DFT results

formula  space group  system  theory  result
tetragonal Y2TeSe  P4mm  V_{Se}^×, periodic cell with 32 atoms  r2SCAN  DOS near EF (about ±0.4 eV) 0.482 states/eV per atom
HfPdNiAl  P-3m1  neutral Al interstitial, 32-atom cell  PBEsol  DOS near EF (about ±0.4 eV) 0.509 states/eV per atom
orthorhombic MnFe14Ge  Cmmm  -  SOGGA  DOS near EF (about ±0.4 eV) 1.011 states/eV per atom; spin polarization around the Fermi energy 11.44 %; largest local magnetic moment (spin contribution) 2.375 μB
In4N2PAs  P3m1  Ge substituting for P, 1 in 4  HSE06  DOS near EF (about ±0.4 eV) 0.117 states/eV per atom
Fe6GaAl  P4/mmm  Pb substituting for Al, 1 in 4  BLYP  DOS near EF (about ±0.4 eV) 0.593 states/eV per atom; spin polarization around the Fermi energy -46.06 %; total spin magnetic moment of the cell 55.5 μB; largest local magnetic moment (spin contribution) 2.345 μB
Pt8Cu3AgGa4  Immm  -  PBEsol  DOS near EF (about ±0.4 eV) 0.264 states/eV per atom; ΔH_mix relative to Pt2CuGa (I4/mmm) and Pt2AgGa (I4/mmm) -0.181 meV/atom
tetragonal Au3Ag2  P4/m  Ag_{i}^×, periodic cell with 30 atoms  HSE06  DOS near EF (about ±0.4 eV) 0.223 states/eV per atom
tetragonal CaNiSb2  P4/nmm  Sb_{Ni}^×, periodic cell with 32 atoms  BLYP  DOS near EF (about ±0.4 eV) 0.515 states/eV per atom
hexagonal Zr5AlSn3  P63/mcm  Pb_{Al}, site fraction 1/4  PBEsol  DOS near EF (about ±0.4 eV) 0.643 states/eV per atom
tetragonal Sc2TaRh9  P4/mmm  -  r²SCAN+SOC  DOS near EF (about ±0.4 eV) 0.838 states/eV per atom
L12 MnPt3  -  Mg_{Mn}, site fraction 1/8  LDA  DOS near EF (about ±0.4 eV) 0.877 states/eV per atom; spin polarization around the Fermi energy 37.58 %; total spin magnetic moment of the cell 28.3 μB; largest local magnetic moment (spin contribution) 3.528 μB
tetragonal Ca2MgPd4Sb3  P-4m2  Mg_{Pd}^× (site 2 of 3), periodic cell with 30 atoms  r2SCAN  DOS near EF (about ±0.4 eV) 0.375 states/eV per atom
MgZr3C2  P63/mmc  N substituting for C, 1 in 12  HSEsol  DOS near EF (about ±0.4 eV) 0.400 states/eV per atom
tetragonal CuAuSn  I4/mmm  -  HSEsol  DOS near EF (about ±0.4 eV) 0.233 states/eV per atom
trigonal Nb2WSe2Te4  P3m1  W_{Te}^× (site 3 of 4), periodic cell with 36 atoms  vdW-DF-cx  DOS near EF (about ±0.4 eV) 0.504 states/eV per atom
cubic TaNb3B4  Pm-3m  -  MS-PBEl  DOS near EF (about ±0.4 eV) 0.210 states/eV per atom; ΔH_mix relative to TaB (Fm-3m) and NbB (Fm-3m) -1.363 meV/atom